CsHg$_2$Cl$_5$ (P2$_1$/m); r2SCAN+rVV10; ρ$_{calc}$ 5.09 g cm⁻³; energy above the lowest-energy combination of other phases 1 meV/atom; cohesive energy E$_c$ 2.36 eV atom⁻¹
TiTaO4 (Cmm2); DFT (PBEsol); ρ$_{calc}$ 7.30 g cm⁻³; energy above the lowest-energy combination of other phases 12 meV/atom; density of states at the Fermi level 0.31 per eV per atom
4H-aluminium nitride; DFT (r2SCAN); ρ$_{calc}$ 3.27 g cm⁻³; energy above the lowest-energy combination of other phases 13 meV/atom; cohesive energy E$_c$ 5.81 eV atom⁻¹ [lab value: AlN (hexagonal, P63mc): density = 3.26 g/cm³ (theoretical); AlN (wurtzite, P63mc): cohesive energy = 5.8 eV per atom]
lutetium oxide bromide (P4/nmm); r2SCAN+rVV10; ρ$_{calc}$ 7.74 g cm⁻³; cohesive energy E$_c$ 6.15 eV atom⁻¹
LaTi$_7$O$_{12}$ (P1); r2SCAN+U; ρ$_{calc}$ 5.02 g cm⁻³; energy above the lowest-energy combination of other phases 54 meV/atom
TiV$_2$B$_4$ (Immm); DFT (r2SCAN); ρ$_{calc}$ 5.22 g cm⁻³; energy above the lowest-energy combination of other phases 22 meV/atom; cohesive energy E$_c$ 6.52 eV atom⁻¹; density of states at the Fermi level 0.17 per eV per atom
CoBeB$_3$ (Pmn2$_1$); DFT (PBEsol); ρ$_{calc}$ 4.46 g cm⁻³; energy above the lowest-energy combination of other phases 175 meV/atom; density of states at the Fermi level 0.34 per eV per atom
Sr$_3$PbO$_4$ (R3m); DFT (r2SCAN); ρ$_{calc}$ 6.35 g cm⁻³; energy above the lowest-energy combination of other phases 12 meV/atom; cohesive energy E$_c$ 4.96 eV atom⁻¹
Na$_{15}$Sc$_2$Se$_3$ (R$\bar{3}$m); DFT (r2SCAN); ρ$_{calc}$ 1.65 g cm⁻³; energy above the lowest-energy combination of other phases 35 meV/atom; cohesive energy E$_c$ 2.13 eV atom⁻¹; density of states at the Fermi level 0.44 per eV per atom
lanthanum aluminium oxide (Imma); DFT (r2SCAN); ρ$_{calc}$ 6.51 g cm⁻³; energy above the lowest-energy combination of other phases -69 meV/atom; cohesive energy E$_c$ 6.83 eV atom⁻¹ [lab value: LaAlO3 (rhombohedral perovskite, R-3c): density = 6.51 g/cm³]
Al$_4$As$_2$S$_3$ (Pna2$_1$); r2SCAN+rVV10; ρ$_{calc}$ 2.92 g cm⁻³; energy above the lowest-energy combination of other phases 32 meV/atom; cohesive energy E$_c$ 4.31 eV atom⁻¹
FeGaRh$_2$O$_6$ (R3); r2SCAN+U; ρ$_{calc}$ 6.90 g cm⁻³
KAlSb$_4$ (Pnma); r2SCAN+rVV10; ρ$_{calc}$ 4.66 g cm⁻³; energy above the lowest-energy combination of other phases -20 meV/atom; cohesive energy E$_c$ 2.95 eV atom⁻¹
Cs$_4$KTlTi$_2$O$_7$ (P2$_1$); DFT (r2SCAN); ρ$_{calc}$ 4.50 g cm⁻³; cohesive energy E$_c$ 4.62 eV atom⁻¹
manganese tetraboride (Immm); DFT (r2SCAN); ρ$_{calc}$ 4.48 g cm⁻³; energy above the lowest-energy combination of other phases 12 meV/atom; cohesive energy E$_c$ 5.82 eV atom⁻¹; density of states at the Fermi level 0.06 per eV per atom [lab value: MnB4 (C2/m): density = 4.45 g/cm³ (X-ray density)]
LiIrSn$_4$ (I4/mcm); r2SCAN+rVV10; ρ$_{calc}$ 9.09 g cm⁻³; energy above the lowest-energy combination of other phases -34 meV/atom; cohesive energy E$_c$ 4.16 eV atom⁻¹; density of states at the Fermi level 0.20 per eV per atom